F-passivated Ge(001)-(2×1), reaction H(g) + F* → HF(g) (abstraction by a radical) at a surface Ge atom, 2.56 nm² supercell / r²SCAN+rVV10 (remark: not checked against measurements) / E(separated products) − E(separated reactants): -1.33 eV